[PBEsol] CrGaS2Cl2, atomically thin sheet, on the lattice of CrGaS2Br2: mean distance to the nearest neighbour = 2.393 Å, height between the outermost atoms = 5.299 Å, mean distance from the Cl site to its 2 nearest neighbours = 2.390 Å
[PBEsol] TiSi in Cmmm, +2% uniaxial strain along [001], other dimensions held: mean distance to the nearest neighbour = 2.643 Å, shortest distance from Ti to its first shell of neighbours = 2.643 Å, longest distance from Ti to its first shell of neighbours = 2.829 Å
[PBE] rhombohedral Pt2Cu3 in No. 166, +2% biaxial strain in the (11-20) plane, other dimensions held: mean distance to the nearest neighbour = 2.629 Å, shortest distance from Cu to its first shell of neighbours = 2.587 Å, longest distance from Cu to its first shell of neighbours = 2.745 Å
[PBE] Pb5Hf4ZrO15 in Cmm2, +2% biaxial strain in the (001) plane, other dimensions held: mean distance to the nearest neighbour = 2.159 Å, shortest distance from Zr to its first shell of neighbours = 1.978 Å, longest distance from Zr to its first shell of neighbours = 2.269 Å
[PBE] orthorhombic Ag2In in No. 25, +2.4% biaxial strain in the (100) plane, other dimensions held: mean distance to the nearest neighbour = 2.988 Å, shortest distance from In to its first shell of neighbours = 3.000 Å, longest distance from In to its first shell of neighbours = 3.705 Å
[rev-vdW-DF2] orthorhombic NbW3S8 in No. 25, on the lattice of NbW3Se8: mean distance to the nearest neighbour = 2.452 Å, mean distance from the S site to its 3 nearest neighbours = 2.462 Å
[PBEsol] orthorhombic NaCd in No. 59, +2.4% uniaxial strain along [100], other dimensions held: mean distance to the nearest neighbour = 3.153 Å, shortest distance from Na to its first shell of neighbours = 3.153 Å, longest distance from Na to its first shell of neighbours = 3.485 Å
[PBE] cubic ordered Sn0.5Ge0.5 in No. 216, +0.75% shear strain between [110] and [001]: mean distance to the nearest neighbour = 2.684 Å, shortest distance from Ge to its first shell of neighbours = 2.684 Å, longest distance from Ge to its first shell of neighbours = 2.690 Å
[PBE] BaReO3 in Pm-3m, +1.5% biaxial strain in the (111) plane, other dimensions held: mean distance to the nearest neighbour = 2.210 Å, shortest distance from Re to its first shell of neighbours = 2.044 Å, longest distance from Re to its first shell of neighbours = 2.044 Å
[PBEsol] tetragonal CaAl2ZrO6 in No. 123, on the lattice of PbAl2ZrO6: mean distance to the nearest neighbour = 1.992 Å, mean distance from the Ca site to its 12 nearest neighbours = 2.727 Å
[PBEsol] rhombohedral LiInHf2O6 in No. 146, +2% uniaxial strain along [0001], other dimensions held: mean distance to the nearest neighbour = 2.045 Å, shortest distance from O to its first shell of neighbours = 2.023 Å, longest distance from O to its first shell of neighbours = 2.254 Å
[r²SCAN] monoclinic ordered Hf0.5Zr0.5GeO4 in No. 12, on the lattice of HfZrTi2O8: mean distance to the nearest neighbour = 1.938 Å, mean distance from the Ge site to its 7 nearest neighbours = 2.056 Å
[PBEsol] Zr3Si3N8 in Pm, on the lattice of Ge3Si3N8: mean distance to the nearest neighbour = 1.776 Å, mean distance from the Zr site to its 4 nearest neighbours = 2.001 Å
[PBEsol] orthorhombic Sr3Fe2O5 in No. 71, +1% biaxial strain in the (001) plane, other dimensions held: mean distance to the nearest neighbour = 2.095 Å, shortest distance from Fe to its first shell of neighbours = 1.889 Å, longest distance from Fe to its first shell of neighbours = 1.912 Å
[PBE] orthorhombic ordered Ge0.5Si2.5C in No. 25, +1% biaxial strain in the (001) plane, other dimensions held: mean distance to the nearest neighbour = 2.125 Å, shortest distance from Si to its first shell of neighbours = 2.007 Å, longest distance from Si to its first shell of neighbours = 2.328 Å
[PBE] hexagonal zirconium nickel tin in No. 189, on the lattice of ZrNiAl: mean distance to the nearest neighbour = 2.607 Å, mean distance from the Sn site to its 12 nearest neighbours = 2.859 Å